Calculated properties

monoclinic Pd$_3$AgZn [C2/m] | r2SCAN meta-GGA | average QTAIM atomic volume of Pd: 16.2 Å3 | average QTAIM atomic volume of Ag: 15.8 Å3 | average QTAIM atomic volume of Zn: 10.8 Å3